DFT results

PBEsol run on Mg₂Pd₄Sn₃(110) surface (space group C2/m), 7.8 Å thick finished: D(E) averaged from about 0.2 eV below to about 0.2 eV above EF = 0.427 states/eV per atom
HSE12s run on Hf₅In₂(100) surface (space group C2/m), 6.3 Å thick finished: calculated band gap Eg = 0.0 eV
PBEsol run on CaZnAl, (100) film, about 9 Å thick (on the ordered crystal's own axes), with Ga for the outermost Al finished: electron work function = 3.7 eV
HSEsol run on Zr₄RhGe (space group I422) finished: D(E) averaged from about 0.4 eV below to about 0.4 eV above EF = 0.752 states/eV per atom